First-principles data

Calculations on CdZn3 [Pmm2] (-0.8% uniaxial strain along [010]) with PBEsol (remark: doubtful: it relaxed to a cell whose proportions differ from the given one's by over 8%) yield a density of states within about 0.2 eV of the Fermi level of 0.242 states/eV per atom, a mean Fermi velocity of 9.618 10⁵ m/s, an energy relative to the unstrained cell of 0.096 meV/atom and a uniaxial stress, positive in tension of -0.681 GPa.
Calculations on NaBaZrNbO6 [F-43m] with SevenNet-l3i5 (machine-learned potential) yield a volume of 14 Å³/atom.